Simulation summary

Crystal & System & Functional & Remark & Result \\
\hline
Cu2O(100) slab with 5.6 bridge-bonded OH per nm² (native Cu oxide model) & reaction CoCp(CO)2 → Co(C5H5)(CO)* + CO (CoCp(CO)2 = dicarbonyl(cyclopentadienyl)cobalt), 10 Pa gas pressure, 1.43 nm² cell & transition-state theory on optB88-vdW//r2SCAN+rVV10 & not checked against measurements; a structure isn't fully relaxed & Arrhenius activation energy of the gaseous product's desorption step, 250 °C 0.48 eV; log10 of the desorption rate constant of the gaseous product in s⁻¹ at 250 °C 10.8 \\
hydroxylated ZrO2(-111) in the monoclinic phase, with 4.5 bridging OH/nm² & reaction Ru(PhEt)(Et-chd) → Ru(PhEt)* + Et-chd (Ru(PhEt)(Et-chd) = (1-ethyl-1,4-cyclohexadiene)(ethylbenzene)ruthenium), 10 Pa gas pressure, 1.33 nm² cell & transition-state theory on ωB97M-V//r2SCAN+rVV10 & not checked against measurements; a structure isn't fully relaxed; with estimated vibrations & Arrhenius activation energy of the gaseous product's desorption step, 250 °C 0.57 eV; log10 of the desorption rate constant of the gaseous product in s⁻¹ at 250 °C 9.3 \\
amorphous SiO2 with 4.1×10¹⁴ OH/cm² & reaction O-H* + Hf(NMe2)4 → O-Hf(NMe2)3* + HNMe2 (Hf(NMe2)4 = tetrakis(dimethylamido)hafnium) at a full inhibitor layer of 2,2,6,6-tetramethyl-3,5-heptanedione (enol) (bound by Hthd + OH* → C11H19O2* + H2O; 1.4 per nm²), less one molecule per cell,, 10 Pa gas pressure, 1.45 nm² cell & transition-state theory on rev-vdW-DF2//r2SCAN+rVV10 & not checked against measurements; one patch of a glass that a learned potential made; other bonds change too; the slab has a lower form; with estimated vibrations & Arrhenius activation energy of the gaseous product's desorption step, 250 °C 1.62 eV; log10 of the desorption rate constant of the gaseous product in s⁻¹ at 250 °C 1.2 \\
amorphous Al2O3 with 7.2 OH per nm² & reaction O-H* + Ru(EtCp)2 → O-Ru(EtCp)* + EtCpH (Ru(EtCp)2 = bis(ethylcyclopentadienyl)ruthenium) at a full inhibitor layer of bis(dimethylamino)dimethylsilane (bound by SiMe2(NMe2)2 + H* → SiC4H12N* + C2H7N; 1.8 per nm²), less one molecule per cell,, 1.11 nm² cell, gas at 10 Pa & transition-state theory on r2SCAN+rVV10 & not checked against measurements; one patch of a glass that a learned potential made; the slab has a lower form; with estimated vibrations & Arrhenius activation energy of the gaseous product's desorption step, 250 °C 0.90 eV; log₁₀ of the Arrhenius prefactor for desorption of the gaseous reaction product, in s⁻¹, at 250 °C 20.2; log10 of the desorption rate constant of the gaseous product in s⁻¹ at 250 °C 11.5 \\
β-Si3N4(0001) slab carrying 6.0 OH and 6.0 NH surface groups per nm² & reaction OH* + BuSH → SBu* + H2O (BuSH = butanethiol), 10 Pa gas pressure, 1.50 nm² cell & transition-state theory on ωB97M-V//r2SCAN+rVV10 & not checked against measurements; the slab has a lower form & Arrhenius activation energy of the gaseous product's desorption step, 250 °C 0.33 eV; log10 of the desorption rate constant of the gaseous product in s⁻¹ at 250 °C 12.9 \\
amorphous Ta2O5 with 4.7×10¹⁴ OH/cm² & reaction C5H7O2* + H2O → Hacac + OH* at a full inhibitor layer of acetylacetone (enol) (bound by Hacac + OH* → C5H7O2* + H2O; 3.1 per nm²), 10 Pa gas pressure, 1.27 nm² cell & transition-state theory on optB88-vdW//r2SCAN+rVV10 & r2SCAN+rVV10 missed its lab check on layers' densities and losses; one patch of a glass that a learned potential made; the slab has a lower form; with estimated vibrations & Arrhenius activation energy of the gaseous product's desorption step, 250 °C 1.48 eV; log10 of the desorption rate constant of the gaseous product in s⁻¹ at 250 °C 5.4 \\
amorphous HfO2 with 6.7×10¹⁴ OH/cm² & reaction O-H* + Hf(MeCp)2Me(OMe) → O-Hf(MeCp)2(OMe)* + CH4 (Hf(MeCp)2Me(OMe) = methoxo(methyl)bis(methylcyclopentadienyl)hafnium), 10 Pa gas pressure, 1.19 nm² cell & transition-state theory on r2SCAN+rVV10 & not checked against measurements; one patch of a glass that a learned potential made; with estimated vibrations & Arrhenius activation energy of the gaseous product's desorption step, 250 °C 0.29 eV; log₁₀ of the Arrhenius prefactor for desorption of the gaseous reaction product, in s⁻¹, at 250 °C 15.7; log10 of the desorption rate constant of the gaseous product in s⁻¹ at 250 °C 12.9 \\
amorphous MoO3 with 4.1 OH per nm² (a model of molybdenum's native oxide) & reaction O-H* + Hf(NMe2)4 → O-Hf(NMe2)3* + HNMe2 (Hf(NMe2)4 = tetrakis(dimethylamido)hafnium) at a full inhibitor layer of acetic acid (bound by AcOH + OH* → C2H3O2* + H2O; 4.1 per nm²), less one molecule per cell,, 1.46 nm² cell, gas at 10 Pa & transition-state theory on optB88-vdW//r2SCAN+rVV10 & not checked against measurements; a structure isn't fully relaxed; its electronic state is in doubt; one patch of a glass that a learned potential made; the reference layer relaxed to a lower form; with estimated vibrations & Arrhenius activation energy of the gaseous product's desorption step, 250 °C 0.62 eV; log10 of the desorption rate constant of the gaseous product in s⁻¹ at 250 °C 12.8 \\
TiN(111), with a full layer of O in the places of the next N, and H on one O in three & reaction Ru(chd)(CO)3 → Ru(chd)(CO)2* + CO (Ru(chd)(CO)3 = tricarbonyl(1,3-cyclohexadiene)ruthenium), 0.93 nm² cell, gas at 10 Pa & transition-state theory on rev-vdW-DF2//r2SCAN+rVV10 & not checked against measurements & Arrhenius activation energy of the gaseous product's desorption step, 250 °C 0.17 eV; log10 of the desorption rate constant of the gaseous product in s⁻¹ at 250 °C 12.8 \\
bare (0001) face of ruthenium & reaction [C2H3O2]* + Ru(tmm)(CO)3 → [C2H3O2]Ru(tmm)(CO)2* + CO (Ru(tmm)(CO)3 = tricarbonyl(trimethylenemethane)ruthenium) at a full inhibitor layer of acetic acid (bound by AcOH → C2H3O2* + ½ H2; 7.6 per nm²), 10 Pa gas pressure, 1.57 nm² cell & transition-state theory on r2SCAN+rVV10 & not checked against measurements; with estimated vibrations & Arrhenius activation energy of the gaseous product's desorption step, 250 °C 0.17 eV; log₁₀ of the Arrhenius prefactor for desorption of the gaseous reaction product, in s⁻¹, at 250 °C 14.6; log10 of the desorption rate constant of the gaseous product in s⁻¹ at 250 °C 13.0 \\
bare W(110) & reaction C4H7O* + H2O → butanal + OH* at a full inhibitor layer of butanal (bound by butanal → C4H7O* + ½ H2; 4.0 per nm²), 1.48 nm² cell, gas at 10 Pa & transition-state theory on rev-vdW-DF2//r2SCAN+rVV10 & r2SCAN+rVV10 missed its lab check on layers' densities and losses; other bonds change too & Arrhenius activation energy of the gaseous product's desorption step, 250 °C 1.12 eV; log10 of the desorption rate constant of the gaseous product in s⁻¹ at 250 °C 8.5 \\
amorphous TiO2 with 4.1×10¹⁴ OH/cm² & reaction [C6H5N]H* + Ru(EtCp)2 → [C6H5N]Ru(EtCp)* + EtCpH (Ru(EtCp)2 = bis(ethylcyclopentadienyl)ruthenium) at a full inhibitor layer of aniline (bound by aniline + OH* → C6H6N* + H2O; 2.7 per nm²), 10 Pa gas pressure, 1.46 nm² cell & transition-state theory on r2SCAN+rVV10 & not checked against measurements; one patch of a glass that a learned potential made; the separated products may be too high; with estimated vibrations & Arrhenius activation energy of the gaseous product's desorption step, 250 °C 0.78 eV; log₁₀ of the Arrhenius prefactor for desorption of the gaseous reaction product, in s⁻¹, at 250 °C 18.2; log10 of the desorption rate constant of the gaseous product in s⁻¹ at 250 °C 10.7 \\